Simulation summary

Within DFT (PBEsol), Ge2BiSbSe5 (Cm, no. 8) is found to have a ΔH_f of -0.24 eV/atom. KLiO (Cmce, no. 64) was studied in MACE-MPA-0 (machine-learned potential), where its ΔH_f equals -1.50 eV/atom. CdHg3ZnS5 (R3m, no. 160) was studied in r2SCAN+D3(BJ), where its ΔH_f equals -0.51 eV/atom. Within DFT (LDA), AlAg2InO4 (P-3m1) (remark: doubtful: it includes the strain energy of another functional's geometry) is found to have a ΔH_f of -1.68 eV/atom. Within SevenNet-l3i5 (machine-learned potential), Ba2SrTiSn2O9 (P-3m1, no. 164) is found to have a ΔH_f of -2.49 eV/atom. NbWS4 (P2/m, no. 10) was studied in DFT (PBEsol) (remark: doubtful: it includes the strain energy of another functional's geometry), where its ΔH_f equals -0.84 eV/atom. Within MACE-MPA-0 (machine-learned potential), ordered Cu3Te1.5Se0.5 (R3, no. 146) is found to have a ΔH_f of -0.07 eV/atom. Rb2ZnSnTe4 (I-42m, no. 121) was studied in OFR2, where its ΔH_f equals -0.70 eV/atom.